DFT results

CsAlS2 (cesium aluminum sulfide) (#15) was studied in HSE06, where its mean distance from the S site to its 2 nearest neighbours equals 2.253 Å. Within r2SCAN, SrGaTaS5 (strontium gallium tantalum sulfide) (#15) is found to have a mean distance from the S site to its 2 nearest neighbours of 2.375 Å.